[hybrid DFT (HSE06)] KNa₂P (110) (space group Fm-3m), 12.7 Å thick film: ionization potential (IP) = 3.25 eV
[HISS+SOC] Cs₂SrSn₂S₄ (100) (space group C2/m), 7.9 Å thick film: ionization potential (IP) = 5.33 eV
[DFT (PBEsol)] SnSi₇Ge₈ (space group Pmm2), neutral silicon-site vacancy (site 1 of 5), vs. pure elements, 32 atoms/cell: energy of formation = 1.41 eV
[DFT (r2SCAN)] chromium disulfide (space group Pa-3), chlorine substituting for sulfur, with 12.5% chlorine: electronic DOS in a window of about ±0.4 eV centered on the Fermi energy = 0.182 states/eV per atom, total magnetic moment per cell = 9.043 Bohr magnetons, largest local magnetic moment (spin contribution) = 2.924 Bohr magnetons
[DFT (r2SCAN)] rock-salt niobium(IV) carbide (space group Fm-3m), sodium substituting for niobium, 1 in every 16 substituted: unit-cell edge length a = 4.487 Å, average bond length at the dopant site (6 nearest neighbors) = 2.302 Å, per-atom volume change ΔV/V0 = 0.382 %
[DFT (r2SCAN)] SrNi₄Ga₂ (101) (space group I4/mcm), 13.1 Å thick film: surface energy γ = 1.30 J m-2
[hybrid DFT (HSE06)] Y₂ScNiCu₂Al₃ (space group Amm2), cadmium substituting for copper, 1 in every 8 substituted: electronic DOS in a window of about ±0.4 eV centered on the Fermi energy = 0.533 states/eV per atom
[DFT (PBEsol)] Co₂PdNi₆ (001) (space group C2/m), 7.1 Å thick film: surface energy γ = 2.92 J m-2
[rev-vdW-DF2] stibnite antimony(III) sulfide (space group Pnma), two-dimensional crystal, 2L: ionization potential (IP) = 5.58 eV
[DFT (PBEsol)] In₆AlSb₇ (space group P1): unit-cell edge length a = 6.475 Å, unit cell dimension b = 7.901 Å, c-axis length = 10.23 Å
[DFT (LDA)] HfNb2Al2 (space group P4/mbm), Hg substituting for Al, 1 in 12 (remark: doubtful: it includes the strain energy of another functional's geometry): ΔE_sub = 1.03 eV
[hybrid DFT (HSE06)] CuFeCoGe2 (space group Pmma): average volume per atom = 12.4 Å^3/atom
[DFT (r2SCAN)] NaMnCl3 (space group R-3), (10-11) surface, 10.8 Å film (remark: doubtful: the result may have an error that comes from the set-up or the analysis): largest local magnetic moment (spin contribution) = 4.563 Bohr magnetons
[DFT (PBEsol)] silver aluminum disulfide (space group P3m1), bismuth substituting for aluminum, 1 in every 9 substituted: ΔE_sub = 2.45 eV
[AM05] Ru4Rh3Co5 (space group P3m1) (remark: doubtful): electronic DOS in a window of about ±0.4 eV centered on the Fermi energy = 1.264 states/eV per atom, degree of spin polarisation around EF = -2.51 %, largest local magnetic moment (spin contribution) = 1.726 Bohr magnetons
[HSE06+D3(BJ)] Ti2Sn3S6Se4 (space group P3m1), neutral S vacancy (site 2 of 6), 45-atom cell (remark: doubtful): total magnetic moment per cell = 2 Bohr magnetons